First-principles data

silicon contacted by amorphous Mo0.33Si0.67 (sample 2) with Sb in place of Si at site 1 of plane 3 (4 neighboring Si atoms)
functional: r2SCAN (our DFT code, on VASP's structure, spin orbit: False)
segregation energy from the bulk: -0.58 eV
shift of the electron barrier: -0.476 eV

B for Ge in plane 1 (site 6, with 1 Ti, 1 Ge and 2 Si as neighbours) at a contact of amorphous Ti0.50(Si,Ge)0.50 on Si0.5Ge0.5, wide sample 6
functional: HSE06 + SOC
segregation energy from the bulk: 0.03 eV
shift of the electron barrier: 0.048 eV

B for Si in the film (site 11, with 7 Ti and 2 Si as neighbours) at a contact of amorphous Ti0.50Si0.50 on Si, sample 7
functional: r2SCAN (VASP, relaxed, force limit: 0.012)
segregation energy from the bulk: -0.41 eV
shift of the electron barrier: -0.057 eV
volume added by the dopant: -12.4 Å³

silicon contacted by amorphous Ti0.50Si0.50 (sample 1) with As in place of Si at site 1 of plane 2 (4 neighboring Si atoms)
functional: HSE06 + SOC
segregation energy from the bulk: -0.77 eV
shift of the electron barrier: -0.129 eV

P substituting for Ge in an amorphous Ti0.50(Si,Ge)0.50 contact film on Si0.5Ge0.5 (sample 7, site 3, 1 Ti and 3 Si neighbors)
functional: HSE06 + SOC
segregation energy from the bulk: -1.39 eV
shift of the electron barrier: -0.143 eV

C substituting for Si in atomic layer 1 of the interface between amorphous Co0.50Si0.50 and Si (site 3, coordinated by 3 Co and 2 Si, sample 4)
functional: HSE06 + SOC
segregation energy from the bulk: 0.78 eV
shift of the electron barrier: 0.260 eV

silicon contacted by amorphous Ni0.50Si0.50 (sample 3) with B in place of Si at site 2 of plane 2 (4 neighboring Si atoms)
functional: r2SCAN (VASP, relaxed)
segregation energy from the bulk: -0.11 eV
shift of the electron barrier: 0.303 eV
volume added by the dopant: -13.1 Å³

silicon contacted by amorphous Co0.50Si0.50 (sample 2) with P in place of Si at site 3 of plane 3 (4 neighboring Si atoms)
functional: HSE06 + SOC
segregation energy from the bulk: -0.81 eV
shift of the electron barrier: -0.750 eV

silicon contacted by amorphous Mo0.33Si0.67 (sample 2) with Sn in place of Si at site 1 of plane 2 (4 neighboring Si atoms)
functional: HSE06 (our DFT code, unrelaxed, k points: 2, spin orbit: False)
segregation energy from the bulk: -0.07 eV
shift of the electron barrier: -0.02 eV

Si0.5Ge0.5/amorphous Ti0.50(Si,Ge)0.50 interface (sample 7) with As in place of Si at site 1 of layer 4 (neighboring atoms: 3 Ge and 1 Si)
functional: HSE06 + SOC
segregation energy from the bulk: -0.58 eV
shift of the electron barrier: -1.21 eV

Ga_Ge in the amorphous layer of the a-Ti0.50(Si,Ge)0.50/Si0.5Ge0.5 contact (sample 13, site 1, neighbors: 5 Ti + 1 Ge)
functional: r2SCAN (VASP, unrelaxed, k points: 2)
segregation energy from the bulk: -0.55 eV
shift of the electron barrier: -0.002 eV

S substituting for Ge in an amorphous Ti0.62(Si,Ge)0.38 contact film on Si0.5Ge0.5 (sample 4, site 6, 7 Ti and 2 Si neighbors)
functional: HSE06 + SOC
segregation energy from the bulk: -2.95 eV
shift of the electron barrier: -0.028 eV

indium impurity occupying germanium site 3 in plane 5, surrounded by 2 Ge and 2 Si, at an amorphous Ti0.50(Si,Ge)0.50 contact on Si0.5Ge0.5 (sample 10)
functional: r2SCAN (VASP, unrelaxed, k points: 4, spin orbit: False)
segregation energy from the bulk: -0.41 eV
shift of the electron barrier: 0.735 eV

P substituting for Si in atomic layer 2 of the interface between amorphous Ti0.50Si0.50 and Si (site 2, coordinated by 1 Ti and 4 Si, sample 26)
functional: HSE06 (VASP, unrelaxed)
segregation energy from the bulk: -0.31 eV
shift of the electron barrier: -0.201 eV

silicon contacted by amorphous Pt0.50Si0.50 (sample 1) with As in place of Si at site 1 of plane 1 (4 neighboring Si atoms)
functional: HSE06 (VASP, unrelaxed)
segregation energy from the bulk: -0.82 eV
shift of the electron barrier: -0.425 eV

Sn_Ge in the amorphous layer of the a-Ti0.33(Si,Ge)0.67/Si0.5Ge0.5 contact (sample 2, site 1, neighbors: 1 Ti + 4 Ge)
functional: r2SCAN (VASP, unrelaxed, k points: 4, spin orbit: False)
segregation energy from the bulk: -0.37 eV
shift of the electron barrier: -0.02 eV